Compound; Symmetry; Theory; Intrinsic resistivity at 300 K [μΩ-cm]
tetragonal AlNbW2; P42/mmc; DFT (r2SCAN); 52.9